initially clean Cu(110) after adsorption of 11.2 I atoms per nm², reaction HI(g) → I(surface) + 1/2 H2(g), 0.72 nm² cell by rev-vdW-DF2//r²SCAN+rVV10 (remark: r2SCAN+rVV10 missed its lab check; a rebuilt layer, which a real surface needn't reach) -> mean energy of reaction for building up this coverage from zero -1.18 eV
rearranged form of bare monoclinic HfO2(001), after replacing 2.8 O per nm² by S, reaction O(surface) + 1/2 S2(g) → S(surface) + 1/2 O2(g), 1.05 nm² cell by rev-vdW-DF2//r²SCAN+rVV10 (remark: not checked against measurements) -> mean energy of reaction for building up this coverage from zero 1.45 eV
fluorinated bixbyite In2O3(111) with 3.4 bridging F per nm², after 3.4 O per nm² were each swapped for 2 F, reaction O(surface) + 2 HF(g) → 2 F(surface) + H2O(g), 1.78 nm² cell by RPBE//r²SCAN+rVV10 (remark: not checked against measurements; a rebuilt layer, which a real surface needn't reach) -> mean energy of reaction for building up this coverage from zero -0.78 eV, average reaction energy from 2.3 per nm² to this coverage -0.64 eV
mixed H/F-terminated Si(110), made from the one-H-per-top-Si-atom surface by replacing 4.8 H per nm² with F, reaction H(surface) + HF(g) → F(surface) + H2(g), 1.25 nm² cell by r²SCAN+rVV10 (remark: this method missed its lab check on metals) -> mean energy of reaction for building up this coverage from zero -1.01 eV, average reaction energy from 2.4 per nm² to this coverage -1.00 eV